Computed values

I atom loss from gaseous BHI to form BH
functional: B2GP-PLYP-D3(BJ)//ωB97X-D3(BJ)
remark: not checked against measurements
bond cleavage energy at 0 K: 2.89 eV

gas-phase dissociation InMe(OH) → InMe + OH
functional: B2GP-PLYP-D3(BJ)//ωB97X-D3(BJ)
remark: not checked against measurements
bond cleavage energy at 0 K: 2.41 eV